HSE06 hybrid DFT run on cubic diamond (carbon), Zn_C, charge 0, spin 1, about C2v symmetry, nucleus: C with 4 C at 1.53 to 1.55 Å, 2.34 Å from the atom with the most spin, mean of 6 alike finished: ¹³C Fermi contact term a = 13.5 MHz, ¹³C anisotropic hyperfine parameter b (A∥ = a + 2b) = 2.66 MHz, Voronoi spin population of the atom = 0.038 electrons, local s-channel spin population (PAW-sphere projection) = 0.004 electrons, spin-up minus spin-down p occupation in the atom's PAW sphere = 0.026 electrons